Calculated properties

Task: estimate the r2SCAN+U result for Rb4CeAc3O8 (space group R-3m).
Answer: Ce–O nearest-neighbor distance 2.47 Å, Ac–O nearest-neighbor distance 2.53 Å and Rb–O nearest-neighbor distance 3.01 Å

Q: What does r2SCAN+rVV10 give for B2F8Sr (space group P-3m1)?
A: The B–F nearest-neighbor distance is 1.37 Å and the Sr–F nearest-neighbor distance is 2.42 Å.

Q: What does DFT (r2SCAN) give for Ge3RhV12 (space group Pmmm)?
A: The V–V nearest-neighbor distance is 2.25 Å, the V–Ge nearest-neighbor distance is 2.62 Å and the V–Rh nearest-neighbor distance is 2.62 Å.

Q: What does r2SCAN+U give for Cu3F6Ni (space group C2/m)?
A: The Cu–F nearest-neighbor distance is 1.84 Å and the Ni–F nearest-neighbor distance is 1.96 Å.

Task: estimate the r2SCAN+rVV10 result for orthorhombic CsPbBr3 (space group Pnma).
Answer: Pb–Br nearest-neighbor distance 2.98 Å and Cs–Br nearest-neighbor distance 3.62 Å

Q: What does DFT (r2SCAN) give for Sr2Rh2Ir (space group Immm)?
A: The Rh–Rh nearest-neighbor distance is 2.52 Å, the Rh–Ir nearest-neighbor distance is 2.62 Å and the Sr–Rh nearest-neighbor distance is 3.19 Å.

Q: What does DFT (r2SCAN) give for InGa2Al (space group P4/mmm)?
A: The Ga–Al nearest-neighbor distance is 2.83 Å and the In–In nearest-neighbor distance is 3.03 Å.

Task: estimate the DFT (r2SCAN) result for Rh5PdAl4 (space group P4/mmm).
Answer: Rh–Al nearest-neighbor distance 2.49 Å and Rh–Pd nearest-neighbor distance 2.79 Å